Computed values

r2SCAN+rVV10 predicts that a single Au adatom on bare rutile TiO2(110) (remark: depends on the slab's thickness) has a distance to the nearest O atom (at the easiest hop's saddle) of 2.32 Å, a height above the clean surface's outermost atom (at the easiest hop's saddle) of 1.03 Å, a Bader charge (at the easiest hop's saddle) of -0.01 e and a magnitude of its Hirshfeld spin moment (at the easiest hop's saddle) of 0.71 μB.